Calculated properties

DFT-r2SCAN gives the (118) surface of Ti4AlSi7 (I-4m2) a surface formation energy of 1.76 J/m2.

DFT-r2SCAN predicts that Ca2PH (R-3m) has a bulk modulus B0 of 30 GPa.

DFT-r2SCAN predicts that TiCr3Cu2S8 (R-3m) has a total magnetic moment per atom of 0.58 μ_B/atom.

r²SCAN+rVV10 predicts that CuCaAs(10-12) surface (P6_3/mmc) has an ionisation energy of 3.42 eV.